First-principles data

formula; space group; case; theory; result
D022 TaAl3; I4/mmm; Ta 4f core level, reference: tantalum, in space group 229; DFT (r2SCAN); "binding energy below the Fermi energy 22.45 eV; core-level shift 0.85 eV; initial-state shift 0.69 eV; final-state screening contribution to the chemical shift 0.15 eV"
L12 Mn3Ir; Pm-3m; Mn 2p level, reference: ferromagnetic MnP, in space group 62; DFT (r2SCAN); "binding energy below the Fermi energy 638.92 eV; core-level shift 0.22 eV; initial-state shift -0.15 eV; final-state screening contribution to the chemical shift 0.37 eV"
MoAlB MAB phase; Cmcm; Mo 3d core level, reference: molybdenum, in space group 229; DFT (r2SCAN); "binding energy below the Fermi energy 227.84 eV; core-level shift -0.06 eV; initial-state shift -0.04 eV; final-state screening contribution to the chemical shift -0.02 eV"
CrB-type ScSi; -; Si 2p3/2 level; hybrid DFT (HSE06); binding energy below the Fermi energy 98.79 eV
SrNb4O6; P4/mmm; Nb 3d level, reference: niobium, in space group 229; DFT (r2SCAN); "binding energy below the Fermi energy 204.24 eV; core-level shift 1.94 eV; initial-state shift 2.01 eV; final-state screening contribution to the chemical shift -0.08 eV"
TaW3; Immm; Ta 4f7/2 level; hybrid DFT (HSE06); binding energy below the Fermi energy 21.75 eV
ZrGe2; Cmcm; Zr 3d level, reference: zirconium, in space group 194; DFT (r2SCAN); "binding energy below the Fermi energy 179.51 eV; core-level shift 0.71 eV; initial-state shift 0.60 eV; final-state screening contribution to the chemical shift 0.11 eV"
ScZnIn2; P4/mmm; Zn 2p3/2 level; hybrid DFT (HSE06); binding energy below the Fermi energy 1018.87 eV